PBEsol on r²SCAN+rVV10 geometries gives a free-standing (111) film of 2 cation layers cut from brookite (Pbca) TiO2 (indexed on a 9.2 × 5.4 × 5.1 Å cell, bare) (remark: not checked against measurements; these methods wrongly put other TiO2 phases below rutile) a relative energy with respect to the bulk rutile phase (P42/mnm) of 467.8 meV per cation and a bulk transformation energy from rutile (P42/mnm) to the polymorph from which the slab was cut of -41.9 meV per cation.